Computed values

r2SCAN predicts that Al<sub>2</sub>LaGe<sub>2</sub> (P-3m1, no. 164) has a bulk resistivity at room temperature of 25 μΩ·cm.
PBEsol predicts that CrB-type yttrium monosilicide (Cmcm, no. 63) has a crystallographic density D<sub>x</sub> of 4.61 g/cm3 and a N(E<sub>F</sub>) of 0.53 per eV per atom. Experiment gives it a density of 4.53 g/cm³ (X-ray).
r2SCAN gives BePt<sub>2</sub> (Fm-3m, no. 225) a total magnetic moment per atom of 0.0 μ_B/atom.
PBEsol predicts that Ti<sub>2</sub>O<sub>3</sub>F (P4/mmm, no. 123) has a logarithmically averaged phonon energy ħω_log of 39.3 meV and a twice the first moment of the Eliashberg function α²F(ω) of 662 meV².
perturbation theory (r²SCAN) predicts that Ge<sub>2</sub>AsP<sub>3</sub> (Pnma, no. 62) (temperature: 300, bands: hse06, carriers: holes, doping: 19) has a high-frequency dielectric constant ε<sub>∞</sub> used in the AMSET calculation of 8.9.
r²SCAN+rVV10 predicts that LiNa<sub>2</sub>I<sub>3</sub> (Cmc2<sub>1</sub>, no. 36) has a computed bandgap energy of 4.1 eV.
r2SCAN predicts that Sc2ReTc3 (P63/mmc) has a total magnetic moment per atom of 0.0 μ_B/atom.
optB86b-vdW gives tantalum tetratelluride (TaTe<sub>4</sub>) (P4/mcc, no. 124) a formation energy from the elements of -0.2 eV/atom.
r²SCAN+rVV10 gives GdSbBr<sub>6</sub> (R3, no. 146) a crystallographic density D<sub>x</sub> of 4.59 g/cm3, a decomposition energy ΔE<sub>d</sub> (compound minus competing phases) of 22 meV/atom and an E<sub>coh</sub> of 3.37 eV/atom.
r²SCAN with independent particles and HSE06's gap predicts that AgMoO<sub>6</sub>As (Pna2<sub>1</sub>, no. 33) has a high-frequency dielectric constant ε<sub>∞</sub> in the independent-particle approximation of 4.33, a V-number of 16.1, a polarization anisotropy of the absorption onset of 0.07 eV and an absorption coefficient at 589 nm of 0.00 per μm.
r2SCAN gives Ga<sub>2</sub>Cu<sub>2</sub>Ca (I4/mmm, no. 139) a computed bandgap energy of 0.0 eV.
r2SCAN gives NaTaSi<sub>2</sub>O<sub>7</sub>·3H<sub>2</sub>O (P1, no. 1) a formation energy from the elements of -2.1 eV/atom.
r2SCAN gives Au<sub>3</sub>Ti (Pmmn, no. 59) a volume of 17 Å^3/atom.
r2SCAN gives PbCa (P4/mmm, no. 123) a total magnetic moment per atom of 0.0 μ_B/atom.
r2SCAN gives HfO (P-62m) a crystallographic density D<sub>x</sub> of 12.98 g/cm3, a decomposition energy ΔE<sub>d</sub> (compound minus competing phases) of 80 meV/atom, an E<sub>coh</sub> of 7.39 eV/atom and a N(E<sub>F</sub>) of 0.01 per eV per atom.
r²SCAN+rVV10 gives Sn<sub>2</sub>HgS<sub>5</sub> (P2<sub>1</sub>/m, no. 11) a formation energy from the elements of -0.3 eV/atom.
r2SCAN gives MoLu<sub>2</sub>Ba<sub>3</sub>O<sub>9</sub> (P-3m1, no. 164) a total magnetic moment per atom of 0.0 μ_B/atom.
r2SCAN predicts that AlLiRb<sub>2</sub>F<sub>6</sub> (R-3m, no. 166) has a computed smallest direct band-gap energy E<sub>g</sub>,dir of 8.50 eV.
PBE predicts that In<sub>4</sub>Th<sub>3</sub> (R-3, no. 148) has a total magnetic moment per atom of 0.0 μ_B/atom.
PBEsol with the coupling to phonons predicts that NiSrSb (P-6m2, no. 187) has a Sommerfeld coefficient of 6.40 mJ/(mol K²).
PBEsol gives tantalum monosulfide (TaS) (P-6m2, no. 187) a crystallographic density D<sub>x</sub> of 11.79 g/cm3 and a N(E<sub>F</sub>) of 0.59 per eV per atom. In the lab, TaS (phase not stated) shows a density of 9.2 g/cm³.
r2SCAN gives BaSi4 (R-3m) a volume of 24 Å^3/atom.
HSE06 gives Al<sub>2</sub>NaSe<sub>3</sub>I (Cm, no. 8) a computed smallest direct band-gap energy E<sub>g</sub>,dir of 3.28 eV.
DD-RSH-CAM gives CaLiN (Pnma, no. 62) a computed E<sub>g</sub>^dir − E<sub>g</sub> (DD-RSH-CAM) of 0.00 eV.
DD-r²SCANH with spin-orbit coupling predicts that KAgF4 (I4/mcm) has a computed bandgap energy of 6.8 eV.
G0W0 with spin-orbit coupling predicts that RbSbF<sub>4</sub> (P2<sub>1</sub>/m, no. 11) has a computed bandgap energy of 7.2 eV.
r2SCAN predicts that lithium monoarsenide (LiAs) (P2<sub>1</sub>/c, no. 14) has a highest hole effective mass in any crystal direction of 1.77 m0, a vertical energy spacing from the valence band edge to the next band below of 0.34 eV, a smallest splitting between the lowest and next conduction bands near the conduction band minimum of 0.42 eV, a minimum energy spacing between the highest and second-highest valence bands near the band edge of 0.00 eV, a magnitude of the exchange splitting of the conduction band edge of 0.00 eV and an abs(E<sub>v</sub>↑ − E<sub>v</sub>↓) of 0.00 eV.
PBEsol predicts that SnHfSc<sub>2</sub>B (P4/mmm, no. 123) has a direction-averaged CLTE (PBEsol, full QHA, T = 300 K) of 8.5 ×10⁻⁶ K⁻¹ and a PBEsol percentage of the other modes' thermal expansion cancelled at 300 K by phonons that stiffen on expansion of 0.0 %.
r2SCAN gives Li2PbSiO4 (Pmn21) (remark: without LO-TO splitting) an ω<sub>max</sub>(Γ) of 931 1/cm.
r2SCAN predicts that Na<sub>7</sub>SbS<sub>6</sub> (R3, no. 146) has a total magnetic moment per atom of 0.0 μ_B/atom.
r2SCAN predicts that BeMg<sub>4</sub>Si<sub>10</sub>O<sub>25</sub> (Cc, no. 9) has a crystallographic density D<sub>x</sub> of 2.43 g/cm3 and a decomposition energy ΔE<sub>d</sub> (compound minus competing phases) of 41 meV/atom.
r2SCAN gives Ni<sub>6</sub>Sr<sub>6</sub>Li<sub>17</sub> (Fm-3m, no. 225) a formation energy from the elements of 0.1 eV/atom.